DFT results

## Zr(C<sub>2</sub>O<sub>4</sub>)(OH)<sub>2</sub> [C2/c, no. 15]
r²SCAN results
band gap E<sub>g</sub> neglecting spin-orbit coupling (r2SCAN): 3.76 eV

## Ba<sub>3</sub>Sb<sub>2</sub>O<sub>6</sub> [C2/m, no. 12]
r²SCAN results
band gap E<sub>g</sub> neglecting spin-orbit coupling (r2SCAN): 1.57 eV

## Cs<sub>2</sub>NiMoSe<sub>4</sub> [Fddd, no. 70]
r²SCAN results
band gap E<sub>g</sub> neglecting spin-orbit coupling (r2SCAN): 0.68 eV

## CsYTiS<sub>4</sub> [P2<sub>1</sub>/m, no. 11]
r²SCAN results
band gap E<sub>g</sub> neglecting spin-orbit coupling (r2SCAN): 2.41 eV

## Li<sub>3</sub>LaY<sub>2</sub>Se<sub>6</sub> [C2/m, no. 12]
r²SCAN results
band gap E<sub>g</sub> neglecting spin-orbit coupling (r2SCAN): 2.06 eV

## K<sub>2</sub>TlYF<sub>6</sub> [R3, no. 146]
r²SCAN results
band gap E<sub>g</sub> neglecting spin-orbit coupling (r2SCAN): 5.49 eV

## P<sub>4</sub>O<sub>3</sub>S<sub>6</sub> [P2<sub>1</sub>/m, no. 11]
r²SCAN results
band gap E<sub>g</sub> neglecting spin-orbit coupling (r2SCAN): 3.35 eV

## C<sub>8</sub>H<sub>8</sub>Br<sub>2</sub>O<sub>2</sub> [P2<sub>1</sub>/c, no. 14]
r²SCAN results
band gap E<sub>g</sub> neglecting spin-orbit coupling (r2SCAN): 3.31 eV